Pd2Sb (Pnma) by DFT (r2SCAN) => bulk modulus K 131 GPa
NiNbSi (Pnma, #62) by DFT (r2SCAN) => bulk modulus K 222 GPa
TlZr2Ge2Te2 (I4/mmm, #139) by DFT (r2SCAN) => bulk modulus K 59 GPa
CaCoSi2O6 (C2/c) by r2SCAN+rVV10 => bulk modulus K 127 GPa
TbCoO3 (Pnma) by r2SCAN+U => bulk modulus K 220 GPa
TlRbF2 (Fd-3m, #227) by DFT (r2SCAN) => bulk modulus K 35 GPa
IrGe (Pnma) by DFT-PBE => bulk modulus K 168 GPa
In2BePd6 (P-62m, #189) by DFT (r2SCAN) => bulk modulus K 146 GPa